Calculated properties

Q: What does DFT-r2SCAN give for C on B's site next to a vacancy of B in BN (F-43m) (charge -1, Cs symmetry)?
A: The shortest C–N bond length at the defect is 1.397 Å and the net spin magnetic moment is 1 Bohr magnetons.

Q: What does harmonic transition-state theory on rev-vdW-DF2 give for SiHF3* → SiHF2* + F* on Ir(100) (remark: this method missed its lab check on barriers; the path may rise further; it probably has a faster way to split; only an estimate, as no saddle converged; a reactant or product has no intact minimum; further bonds break past the saddle)?
A: The log10 of the reverse rate constant in s⁻¹ at 300 °C, per site at unit coverages is 12.5.

Q: What does HSE06//r2SCAN+rVV10 give for the reaction 1/2 I2(g) → I(surface) on initially clean Ge(100)-p(2×2) with buckled dimers after adsorption of 7.8 I atoms per nm² (surface unit cell of 1.28 nm²) (remark: r2SCAN+rVV10 missed its lab check on metals; a rebuilt layer, which a real surface needn't reach)?
A: The ΔEr averaged over coverage from 0 to this value is -1.01 eV and the mean ΔE_rxn from 6.2 nm⁻² up to this coverage is 0.28 eV.

Task: estimate the DD-r2SCAN + one-dimensional multiphonon theory with HSE06 coupling result for the point defect Se_O in baddeleyite (zirconia) (O site, CN = 3 (Zr), d_avg = 2.09 Å, M = 1 μB (q = +1), 0 μB (q = 0)) (remark: it has rearranged away from the named sites; one charge is never the lowest (negative U); from an extrapolated curve; other routes probably dominate; depends on where the coupling is taken; such values missed their lab check badly, and real capture can be far faster).
Answer: direct NMP electron capture cross section, 300 K, charge state +1 1.1e-23 cm²

Task: estimate the DD-RSH-CAM result for the point defect Ge_Te in alpha-bismuth telluride (occupying the 6c position, with site-to-neighbor distances to 3 Bi and 2 Te averaging 3.36 Å) (remark: a further charge may be stable; this method missed its lab check).
Answer: lower limit of the stable charge states -2 e

Q: What does DFT-HSE06 give for a nearest-neighbor F_O–Sr_Hf pair in ferroelectric orthorhombic hafnium oxide (charge 0, spin 1/2, on the O site with 3 Hf at a mean 2.10 Å, about C1 symmetry, nucleus: Hf with 7 O at 2.03 to 2.27 Å, 3.99 Å from the atom with the most spin) (remark: this charge is never the stable one; the electron may be partly the host's own; the isotropic part lacks core polarization)?
A: The A_iso(¹⁷⁷Hf) is 18.0 MHz and the ¹⁷⁷Hf anisotropic hyperfine parameter b (A∥ = a + 2b) is 4.81 MHz.

Q: What does HSE06 on r2SCAN geometries give for an O atom (bonded to 4 Zn; 3.04 Å from the defect) at interstitial H (charge -1; as H on metal; nearest metals Zn at 1.6 Å, Zn at 1.7 Å, Zn at 2.4 Å, Zn at 2.4 Å and Zn at 3.0 Å) in amorphous Ga-Zn mixed oxide with a molar Ga-to-Zn ratio of 1:5 (remark: such values missed their lab check; a learned potential made the glass; usually not the lowest form at this charge)?
A: The C_Q(¹⁷O) is -3.22 MHz.

Task: estimate the RPBE on rescaled r2SCAN geometries result for chlorine trapped by the boron vacancy in titanium diboride (P6/mmm, no. 191) (Cl coordination: 3 B + 6 Ti, incl. E_f of the B vacancy, μ_Cl from Cl2(g), μ_B from elemental B) (remark: not checked against measurements).
Answer: dissolution energy neglecting zero-point vibrations 8.89 eV and energy of dissolution (r2SCAN ZPVE included) 8.93 eV

Q: What does DFT-HSE06 give for the point defect Bi_B in cubic boron phosphide (remark: a further charge may be stable)?
A: The most positive stable charge state is 2 e and the lower limit of the stable charge states is 0.00 e.

Task: estimate the r2SCAN+rVV10 result for a single Cl adatom on monolayer 1T-PtSe2.
Answer: shortest distance to an Se atom at the most stable adsorption site 2.40 Å, vertical adatom height in the most favourable adsorption site, referenced to the clean surface's outermost atom 2.11 Å, Bader partial charge at the energetically preferred site -0.40 e and adatom spin moment magnitude (Hirshfeld) at the preferred adsorption site 0.26 Bohr magnetons

Q: What does HSE06 on r2SCAN geometries give for an H atom (neighbours In at 1.83 Å (which has 4 O), In at 2.01 Å (5 O); nearest O at 2.33 and 2.46 Å) at an O vacancy holding one H (charge -1; as H on metal; the missing O was bonded to 3 In and 1 Ga; nearest metals Ga at 1.7 Å, In at 2.0 Å, In at 2.4 Å, In at 2.7 Å and In at 2.9 Å) in amorphous In-Ga mixed oxide with a molar In-to-Ga ratio of 1:1 (remark: such values missed their lab check, which had only other elements; a learned potential made the glass; the structure isn't a minimum in HSE06; it may ionize in a larger cell; metals trap two of the electrons, and in HSE06 such forms are almost never as stable as charge +1)?
A: The ²H QCC (C_Q) is 0.047 MHz and the asymmetry parameter η of the electric field gradient tensor is 0.53.

Task: estimate the DFT-r2SCAN result for a Ga atom (bonded to 4 O; 1.73 Å from the defect) at an O vacancy (charge +2; the missing O was bonded to 1 In and 2 Ga; nearest metals Ga at 1.7 Å, Ga at 2.0 Å, In at 2.5 Å, Ga at 3.0 Å and Ga at 3.0 Å) in amorphous In-Ga mixed oxide with a molar In-to-Ga ratio of 1:2 (remark: not checked against measurements; a learned potential made the glass; without the cell's charged background, about 0.2 eV higher per unit of positive charge; with the core hole its sign may differ).
Answer: initial-state Ga 1s core-level binding energy shift relative to the Ga average in the defect-free film 0.45 eV and initial-state contribution to the Ga 1s binding energy shift, referenced to the same atom with no defect present 0.41 eV

Q: What does r2SCAN ΔSCF give for a W atom (bonded to 12 W at 2.61 to 3.30 Å; 3.4 Å from the defect's centre; 1.5 Å into the electrode from the electrode's outer plane that the polarization points towards) at Al on W's site (0.6 Å outside the electrode's outer plane that the polarization points towards) in a stack of orthorhombic Hf0.5Zr0.5O2 between W(001) electrodes with 6.0 more O per nm² (remark: atoms' shifts narrowly missed their lab check; one small model of the interface; the stack has a lower, rebuilt form)?
A: The W 4f7/2 XPS peak position in binding energy (EF = 0, calibrated to one measured peak) is 30.92 eV and the W 4f binding energy shift with respect to the average peak position within the electrode without the defect is -0.06 eV.

Task: estimate the r2SCAN molecular dynamics result for the recoil ejection of Cl from the surface of Cl/NiAl(110) at a coverage of 4.3 atoms/nm² on the initially bare surface (kick along the outward normal to the Cl atom, which has 1 Cl-Ni and 1 Cl-Al bonds to the surface and is outermost, 0.92 nm² cell at 0 K) (remark: not checked against measurements; the fragment may still share charge with the slab where its flight was stopped).
Answer: recoil ejection threshold 3.85 eV and ratio of threshold recoil energy to frozen-atom removal energy 1.11

Task: estimate the DFT-r2SCAN result for cleavage on the (0001) plane of TiSi2 (P6222) (C40 structure, cut between atomic planes 2.19 Å apart, with Ti and Si outermost on both sides).
Answer: broken-bond density 31.3 per nm² and P-wave modulus perpendicular to the plane 416 GPa

Task: estimate the RPBE ΔSCF on r2SCAN+rVV10 geometries result for a C atom (bonded to H and 2 C, and to Mo of the surface; C-C 1.44 to 1.47 Å, C-surface Mo 2.17 Å; one of 3 alike) of intact adsorbed NiCp2 on bare Mo(110) (coverage 0.89 per nm²) (remark: not checked against measurements; partly dissociated, with a bond stretched by over 18%; at best metastable, as a reacted form is lower).
Answer: XPS chemical shift of C 1s vs. C bonded to 4 H in CH4(g) (adsorbate-free surface work function added) -2.45 eV